Q: What does PBEsol + spin-orbit coupling give for Nb3AsTe3 (space group P63/m)?
A: The ω$_{p}$ (E ∥ a) is 1.3 eV and the ħω_p,c is 2.3 eV.

Q: What does r²SCAN give for gallium(III) sulfide (space group Imm2)?
A: The Frohlich constant for electrons is 0.722, the binding energy of the electron polaron is 26 meV, the electron polaron mass is 0.30 m_e, the valence-band Fröhlich constant is 1.60, the polaron binding energy for holes is 61 meV and the polaronic hole mass is 1.7 m_e.

Q: What does r2SCAN+U give for TlCrP$_{2}$O$_{7}$ (space group P2$_{1}$/c)?
A: The isochoric specific heat capacity (298 K) is 0.420 kJ/(kg K).

Task: estimate the r2SCAN+rVV10 result for Cs$_{5}$Nb$_{2}$S$_{4}$Br$_{9}$ (space group Immm).
Answer: phonon contribution to the Helmholtz free energy (T = 50 K) 24 meV/atom, phonon contribution to the Helmholtz free energy (T = 100 K) 16 meV/atom, phonon contribution to the Helmholtz free energy (T = 200 K) -13 meV/atom, phonon contribution to the Helmholtz free energy (T = 298 K) -53 meV/atom, phonon contribution to the Helmholtz free energy (T = 600 K) -219 meV/atom and phonon contribution to the Helmholtz free energy (T = 1000 K) -498 meV/atom